Crystal & Case & Functional & Remark & Result \\
\hline
Nb substituting for one Ru atom in the first layer of the Ru(10$\bar{1}$1) surface & - & RPBE on rescaled rev-vdW-DF2 geometries & the same calculation in rev-vdW-DF2 missed its lab check on pure metals & substitutional formation energy E$_{form}$ (Nb supplied by solid niobium, Ru removed to solid ruthenium) -0.83 eV; ΔE$_{seg}$ (this site minus the equivalent site at 4.4 Å depth) -0.24 eV \\
H in place of one Mo atom 2.4 Å below the Si-terminated Mo3Si(110) surface & H sits at the side of the vacancy, whose formation is included & BEEF-vdW on rescaled rev-vdW-DF2 geometries & the same calculation in rev-vdW-DF2 missed its lab check on pure metals & substitution energy E$_{sub}$, H on Mo site, μ_H = ½ μ(H$_{2}$, gas), μ_Mo = μ(bulk Mo) 2.20 eV; ΔE$_{seg}$ (this site minus the equivalent site at 4.1 Å depth) -0.12 eV \\
substitutional beryllium on an tungsten site in a-Ni$_{55}$W$_{45}$ & mean value over the sites sampled & r2SCAN & not checked against measurements; a learned potential made the glass; only 1 site gave a value & substitutional energy with respect to bulk beryllium and bulk tungsten 0.19 eV \\
substitutional boron on an molybdenum site in a-MoN & mean value over the sites sampled & RPBE on r²SCAN geometries & not checked against measurements; a learned potential made the glass; the glass settled further at some sites & substitutional energy with respect to bulk boron and bulk molybdenum 0.75 eV \\
substitutional rhenium on an tungsten site in a-W$_{4}$N & mean value over the sites sampled & PBEsol on r²SCAN geometries & not checked against measurements; a learned potential made the glass & substitutional energy with respect to bulk rhenium and bulk tungsten -0.14 eV \\
substitutional niobium impurity on a host site 4.0 Å below the stepped (321) face of molybdenum & - & r²SCAN+rVV10 on rescaled rev-vdW-DF2 geometries & the same calculation in rev-vdW-DF2 missed its lab check on pure metals & substitutional formation energy E$_{form}$ (Nb supplied by solid niobium, Mo removed to solid molybdenum) -0.41 eV \\
Mg in place of one Si atom in the top plane of the Si-terminated ZrSi2(021) surface & axes c < a < b & RPBE on rescaled rev-vdW-DF2 geometries & the same calculation in rev-vdW-DF2 missed its lab check on pure metals; metastable, as the impurity lies lower away from the site & substitutional formation energy E$_{form}$ (Mg supplied by solid magnesium, Si removed to solid silicon) 0.55 eV; ΔE$_{seg}$ (this site minus the equivalent site at 5.6 Å depth) -0.90 eV \\
substitutional antimony on an tantalum site in a-Ta$_{4}$N & mean value over the sites sampled & PBEsol on r²SCAN geometries & not checked against measurements; a learned potential made the glass & substitutional energy with respect to bulk antimony and bulk tantalum 1.30 eV \\
S in place of one Co atom 4.1 Å below the Al/Co-terminated CoAl(110) surface & - & rev-vdW-DF2 & this method missed its lab check on pure metals & substitutional defect formation energy E$_{f}$ (μ_S from gas-phase H$_{2}$S minus H$_{2}$, μ_Co from the ferromagnetic elemental solid) 2.62 eV \\
substitutional Zn at the Mo site 0.1 Å below the Mo/Si-terminated (110) surface of tetragonal MoSi$_{2}$ & - & RPBE on rescaled rev-vdW-DF2 geometries & the same calculation in rev-vdW-DF2 missed its lab check on pure metals & substitutional formation energy E$_{form}$ (Zn supplied by solid zinc, Mo removed to solid molybdenum) 0.96 eV; ΔE$_{seg}$ (this site minus the equivalent site at 4.6 Å depth) -2.71 eV \\
substitutional Ni replacing one N atom at a depth of 2.1 Å beneath the TiN(100) surface & - & RPBE on rescaled rev-vdW-DF2 geometries & the same calculation in rev-vdW-DF2 missed its lab check on pure metals & substitution energy (Ni taken from ferromagnetic solid Ni, N returned to gaseous NH3 minus 3/2 H2) 3.97 eV; ΔE$_{seg}$ (this site minus the equivalent site at 4.3 Å depth) 0.07 eV \\
Zn substituting for one Si atom at a depth of 5.0 Å in Ni/Si-terminated NiSi(010) & unit cell with b < a < c & BEEF-vdW on rescaled rev-vdW-DF2 geometries & the same calculation in rev-vdW-DF2 missed its lab check on pure metals & substitutional formation energy E$_{form}$ (Zn supplied by solid zinc, Si removed to solid silicon) 0.67 eV \\
Ir in place of one Si atom 2.6 Å below the Si-terminated MnP-type RhSi(011) surface & axes b < a < c & rev-vdW-DF2 & this method missed its lab check on pure metals & substitutional formation energy E$_{form}$ (Ir supplied by solid iridium, Si removed to solid silicon) 3.48 eV; ΔE$_{seg}$ (this site minus the equivalent site at 4.2 Å depth) -0.25 eV \\
Sc_Ti in Al$_{3}$Ti(110) (Al-terminated, site depth 4.0 Å) & - & RPBE on rescaled rev-vdW-DF2 geometries & the same calculation in rev-vdW-DF2 missed its lab check on pure metals & substitutional formation energy E$_{form}$ (Sc supplied by solid scandium, Ti removed to solid titanium) 0.21 eV \\
substitutional lithium on an tungsten site in a-Ru$_{46}$W$_{28}$N$_{26}$ & mean value over the sites sampled & r2SCAN & not checked against measurements; a learned potential made the glass; only 2 sites gave a value & substitutional energy with respect to bulk lithium and bulk tungsten 0.22 eV \\
Y on Ti's site in amorphous Ti38B25N37 & mean over sites & RPBE on r²SCAN geometries & not checked against measurements; a learned potential made the glass & substitutional energy with respect to bulk yttrium and bulk titanium 0.90 eV \\